First-principles data

Calculations on the gas-phase reaction TeH(NiPr2) → Te + HNiPr2 with transition-state theory on ωB97M(2)//PBE0-D3(BJ) (remark: not checked against measurements; the products need a change of spin) yield a log10 of the high-pressure-limit rate constant in s⁻¹ at 200 °C of -1.8, a log10 of the high-pressure-limit rate constant in s⁻¹ at 300 °C of 0.8 and a log10 of the high-pressure-limit rate constant in s⁻¹ at 400 °C of 2.6.
With RPBE//r²SCAN+rVV10, we obtain for the reaction Br* + H* → HBr(g) (recombinative desorption) at neighbouring atoms of two dimers in one row (Si-Br and Si-H) on otherwise H-covered Si(001)-2×1 (2.36 nm² cell) (remark: r2SCAN+rVV10 missed its lab check on barriers) a barrier height of 2.68 eV, an energy barrier of the reverse surface reaction, from adsorbed products of -0.03 eV and an overall kinetic barrier for reaction and desorption (largest cumulative climb between any state and a later one) of 2.79 eV.
With RPBE//rev-vdW-DF2, we obtain for AlH(CH3)2(ads) + Ti(CH3)Cl3(ads) → AlH(CH3)2Cl(ads) + Ti(CH3)Cl2(ads) on Al-terminated γ-TiAl(110) (remark: this method puts whole depositions too far uphill; a bond is so stretched that an adsorbate may be little more than its pieces; may include the slab's own magnetism) a reaction energy with each species adsorbed separately of 0.29 eV.
With transition-state theory on ωB97M-V//r²SCAN+rVV10, we obtain for dicobalt hexacarbonyl tert-butylacetylene adsorbed on non-crystalline SiO2 with 4.1 surface OH groups per square nanometer (1.45 nm² periodic slab model) (remark: not checked against measurements; its electronic state is in doubt; one patch of a glass that a learned potential made; the slab has a lower form) an Arrhenius activation energy of molecular desorption at 250 °C of 1.04 eV, a lg(k_des/s⁻¹), molecular desorption, T = 150 °C of 7.1, a lg(k_des/s⁻¹), molecular desorption, T = 250 °C of 9.5, a lg(k_des/s⁻¹), molecular desorption, T = 350 °C of 11.1 and a lg(k_des/s⁻¹), molecular desorption, T = 450 °C of 12.2.
With r²SCAN ΔSCF, we obtain for zirconium substituting for gallium (Zr_Ga) in InGaZnO4 [P2/m] (Ga and Zn ordered in rows, charge +1, atom: O with 1 Ga at 1.89 Å, 2 Zn at 2.03 to 2.04 Å and 1 Zr at 2.21 Å, 2.2 Å from the defect) (remark: such values missed their lab check) an O 1s XPS chemical shift vs. the equivalent site in the defect-free crystal of 0.73 eV, an O 1s core-level binding energy shift relative to the average over O sites in the perfect crystal of 0.81 eV, an O 1s BE shift due to initial-state effects, relative to the same lattice site in the pristine bulk of 0.72 eV and a final-state contribution to the O 1s core-level shift relative to the same site in the perfect crystal of 0.01 eV.
Calculations on O-doped Σ3 (112)[1-10] symmetric tilt grain boundary in bcc W (solute replacing W at 0.8 Å from the GB plane, coverage of 1 atom per 0.74 nm²) with r2SCAN meta-GGA (remark: this method missed its lab check; the solute relaxes over 1 Å off that site) yield a segregation energy relative to an interstitial site in bulk W (negative = favorable segregation) of -0.31 eV.
Calculations on SiHI_ad → SiI_ad + H_ad on RhSi(011) (MnP-type, Si-terminated, axes b < a < c) with r²SCAN+rVV10//rev-vdW-DF2 (remark: not checked against measurements) yield a reaction energy with each species adsorbed separately of 0.16 eV.
With optB88-vdW//r²SCAN+rVV10, we obtain for TiCl4 adsorbed on a full inhibitor layer of acetylacetone (enol) (bound by Hacac + NH2* → C5H7O2* + NH3; 3.4 per nm²) on a-Si3N4 with an areal density of 4.3 per nm² for NH2 and 4.3 per nm² for NH (1.16 nm² periodic slab model) (remark: not checked against measurements; one patch of a glass that a learned potential made; the slab has a lower form) an E_ads of the molecule (negative = bound) of -1.09 eV.